{"compound": "I41/amd Zr9S2(001) on Fm-3m NaI(100)", "method": "r²SCAN+rVV10 with HSE06 band edges", "remark": "this method failed a lab check: a barrier's change between two metals on one substrate", "φ_Bn [eV]": 1.05, "φ_Bp [eV]": 3.42}
{"compound": "orthorhombic LaRh(001) on cubic CrN(100)", "method": "r²SCAN+rVV10 with HSE06 band edges", "remark": "this method failed a lab check: a barrier's change between two metals on one substrate", "φ_Bn [eV]": 0.27, "φ_Bp [eV]": 1.35}
{"compound": "amorphous Mg0.6Al0.4O1.2 on InGaP2", "method": "r²SCAN with hybrid band edges", "remark": "a learned potential made the glass; this method failed its lab check", "electron barrier height [eV]": 1.667, "hole barrier height [eV]": 2.991}
{"compound": "amorphous La0.8Be0.2O1.4 on GaN", "method": "r²SCAN with hybrid band edges", "remark": "a learned potential made the glass; this method failed a lab check: barrier for electrons", "electron barrier height [eV]": 1.641}
{"compound": "hexagonal NbB₂(0001) on rhombohedral LiRhO₂(0001)", "method": "r²SCAN+rVV10 with HSE06 band edges", "remark": "this method failed a lab check: a barrier's change between two metals on one substrate", "φ_Bn [eV]": 0.68, "φ_Bp [eV]": 2.70}
{"compound": "interface between Ni₂In and 3C-SiC(001)", "method": "r²SCAN with HSE06 band edges", "remark": "this method failed its lab check", "φ_Bn [eV]": 0.81, "φ_Bp [eV]": 1.41}
{"compound": "tetragonal Zr₃Te(110) on cubic SrTiO₃(100)", "method": "r²SCAN+rVV10 with HSE06 band edges", "remark": "this method failed a lab check: a barrier's change between two metals on one substrate", "φ_Bn [eV]": 0.07, "φ_Bp [eV]": 3.27}
{"compound": "Tm on CdZnTe2(001)", "method": "r²SCAN with HSE06 band edges", "remark": "this method failed a lab check: a barrier's change between two contacts on one III–V crystal; this method failed a lab check: a barrier's change between two nitrides or other such compounds on Si or Ge; 4f levels left out", "φ_Bn [eV]": 0.04, "φ_Bp [eV]": 1.44}
{"compound": "Sb(011̄2) contact to ML MoSe₂", "method": "r²SCAN+rVV10 with HSE06 band edges", "remark": "this method failed a lab check: a barrier's change between two contacts, against spectra", "φ_Bn [eV]": 0.533, "φ_Bp [eV]": 1.272}
{"compound": "Ge substituting for Si at the CoSi₂(110)/Si(110) interface", "system": "at a coverage of 1.59 × 10¹⁴ atoms cm⁻²", "method": "DFT-HSE06", "remark": "an idealized interface; the same calculation in r2SCAN failed its lab check", "Schottky barrier height for electrons, φ_Bn [eV]": 0.45, "p-type SBH [eV]": 0.70}
{"compound": "α-MoGe₂(001) on orthorhombic BaCO₃(001)", "method": "r²SCAN+rVV10 with HSE06 band edges", "remark": "this method failed a lab check: a barrier's change between two metals on one substrate", "φ_Bn [eV]": 1.68, "φ_Bp [eV]": 4.59}
{"compound": "VNi2Ga on Ge(111)", "method": "r²SCAN with HSE06 band edges", "remark": "this method failed its lab check", "φ_Bn [eV]": 0.65, "φ_Bp [eV]": 0.00}
{"compound": "cubic LaPt₂(110) on orthorhombic YF₃(010)", "method": "r²SCAN+rVV10 with HSE06 band edges", "remark": "this method failed a lab check: a barrier's change between two metals on one substrate", "φ_Bn [eV]": 2.98, "φ_Bp [eV]": 7.34}
{"compound": "film of La₀.₇Zr₀.₃O₁.₆₅ on Si₃Ge", "method": "r²SCAN with hybrid band edges", "remark": "a learned potential made the glass; this method failed its lab check", "electron barrier height [eV]": 2.028, "hole barrier height [eV]": 2.525}
{"compound": "Sn in place of Ge at the interface of Al(001) on Ge(001)", "system": "1.55×10¹⁴ per cm²", "method": "DFT-HSE06", "remark": "an idealized interface; the same calculation in r2SCAN failed its lab check", "Schottky barrier height for electrons, φ_Bn [eV]": 0.40, "p-type SBH [eV]": 0.35}
{"compound": "interface between Cr₃Si and InGaAs₂(110)", "method": "r²SCAN with HSE06 band edges", "remark": "this method failed a lab check: a barrier's change between two contacts on one III–V crystal; this method failed a lab check: a barrier's change between two nitrides or other such compounds on Si or Ge", "φ_Bn [eV]": -0.19, "φ_Bp [eV]": 0.71}
{"compound": "L21 Co₂FeAl(111) on hexagonal InGaO₃(0001)", "method": "r²SCAN+rVV10 with HSE06 band edges", "remark": "this method failed a lab check: a barrier's change between two metals on one substrate", "φ_Bn [eV]": -0.10, "φ_Bp [eV]": 3.40}
{"compound": "Nb3Ge on O-terminated diamond(001)", "method": "r²SCAN with HSE06 band edges", "remark": "this method failed its lab check", "φ_Bn [eV]": 3.21, "φ_Bp [eV]": 2.09}
{"compound": "CsCl-type TbZn(100) on monoclinic Al₂O₃(100)", "method": "r²SCAN+rVV10 with HSE06 band edges", "remark": "this method failed a lab check: a barrier's change between two metals on one substrate; 4f levels left out", "φ_Bn [eV]": 1.12, "φ_Bp [eV]": 5.52}
{"compound": "film of Sr₀.₈Mg₀.₂O on 4H-SiC", "method": "r²SCAN with hybrid band edges", "remark": "a learned potential made the glass; this method failed a lab check: barrier for electrons", "electron barrier height [eV]": -0.176}
{"compound": "P6/mmm NbAu2(10-10) on Pmc21 AlInN2(010) [wurtzite (10-10)]", "method": "r²SCAN+rVV10 with HSE06 band edges", "remark": "this method failed a lab check: a barrier's change between two metals on one substrate", "φ_Bn [eV]": 0.31, "φ_Bp [eV]": 2.21}
{"compound": "Pt3Pb on GaP(001)", "method": "r²SCAN with HSE06 band edges", "remark": "this method failed its lab check", "φ_Bn [eV]": 1.49, "φ_Bp [eV]": 0.74}
{"compound": "interface between Ba and AlGaN₂(0001)", "method": "r²SCAN with HSE06 band edges", "remark": "this method failed its lab check", "φ_Bn [eV]": 1.22, "φ_Bp [eV]": 2.96}
{"compound": "ZrSi(001)/Si(111) interface with In substituted for Si", "system": "at a coverage of 1.95 × 10¹⁴ atoms cm⁻²", "method": "DFT-r2SCAN", "remark": "an idealized interface; this method failed its lab check", "Schottky barrier height for electrons, φ_Bn [eV]": 0.50, "p-type SBH [eV]": 0.28}
{"compound": "interface between Nb and Ge(001)", "method": "r²SCAN with HSE06 band edges", "φ_Bn [eV]": 0.49, "φ_Bp [eV]": 0.16}
{"compound": "interface between V₃Sn and Si(110)", "method": "r²SCAN with HSE06 band edges", "remark": "this method failed its lab check", "φ_Bn [eV]": 0.32, "φ_Bp [eV]": 0.80}
{"compound": "Aem2 Ta3S2(010) on I41/amd Mg2NF(101)", "method": "r²SCAN+rVV10 with HSE06 band edges", "remark": "this method failed a lab check: a barrier's change between two metals on one substrate", "φ_Bn [eV]": 2.98, "φ_Bp [eV]": 0.69}
{"compound": "hexagonal Pt₂B(0001) on stannite Cu₂CdSnTe₄(101)", "method": "r²SCAN+rVV10 with HSE06 band edges", "remark": "this method failed a lab check: a barrier's change between two metals on one substrate", "φ_Bn [eV]": 0.05, "φ_Bp [eV]": 0.46}
{"compound": "interface between Lu and InP(110)", "method": "r²SCAN with HSE06 band edges", "remark": "this method failed a lab check: a barrier's change between two contacts on one III–V crystal; this method failed a lab check: a barrier's change between two nitrides or other such compounds on Si or Ge", "φ_Bn [eV]": 0.26, "φ_Bp [eV]": 1.07}
{"compound": "film of Al₀.₆Zn₀.₄O₁.₃ on 4H-SiC", "method": "r²SCAN with hybrid band edges", "remark": "a learned potential made the glass; this method failed a lab check: barrier for electrons", "electron barrier height [eV]": -0.079}
{"compound": "P4/mbm Nb3B2(100) on P212121 KAs(001)", "method": "r²SCAN+rVV10 with HSE06 band edges", "remark": "this method failed a lab check: a barrier's change between two metals on one substrate", "φ_Bn [eV]": 0.94, "φ_Bp [eV]": 0.40}
{"compound": "bcc Cr(100) on cubic BaSnO₃(100)", "method": "r²SCAN+rVV10 with HSE06 band edges", "remark": "this method failed a lab check: a barrier's change between two metals on one substrate", "φ_Bn [eV]": -0.80, "φ_Bp [eV]": 3.38}